[r2SCAN+D3(BJ)] SO2 (Pmc21, #26): theoretical Eg = 4.76 eV
[DFT-LDA] FrYTe2 (P63/mmc, #194): volume per atom = 37.2 Å^3/atom